Computed values

AlGeO3 in P-31m was studied in an optimally tuned hybrid (PBE-based, with a spin-orbit correction), where its calculated band gap indirectness (E_dir − Eg) from the optimally tuned hybrid equals 0.00 eV.